First-principles data

Q: What does HISS give for substitutional In on an Al site near the amorphous Al₂O₃/amorphous InGaZn₄O₇ interface (at a depth of 0.3 Å in amorphous Al₂O₃ from interface 2, 4-fold coordinated by O) (remark: one site in one model; shallow levels aren't counted)?
A: The stable charge across the gap of amorphous InGaZn4O7 is 0.00 e.